First-principles data

At the PET-OMat-S (machine-learned potential) level, AgInSe2 (R-3m) (+1.6% uniaxial strain along [1-100]) shows an E_strained − E_unstrained of 0.761 meV per atom and a longitudinal stress in uniaxial tension (+) or compression (−) of 0.654 GPa.
At the GFN1-xTB (tight binding) level, NbW3Se8 (Imm2) (-4.5% strain applied along the [001] axis) shows a V/N of 17.9 Å3/atom.